First-principles data

Task: estimate the r2SCAN meta-GGA result for an O atom (bonded to 1 In and 2 Ga; to 2 In and 1 Ga without the defect; 1.83 Å from the defect) at interstitial H (charge -1; as a hydroxyl; nearest metals Ga at 2.4 Å, Zn at 2.6 Å, In at 2.8 Å, Ga at 3.0 Å and Ga at 3.1 Å) in amorphous In-Ga-Zn-O (In:Ga:Zn = 2:3:1) (remark: such values missed their lab check; a learned potential made the glass; metals trap two of the electrons, and in HSE06 such forms are almost never as stable as charge +1; includes a lasting rearrangement of the glass).
Answer: ¹⁷O NMR quadrupolar coupling parameter C_Q 3.22 MHz and EFG asymmetry parameter η 0.28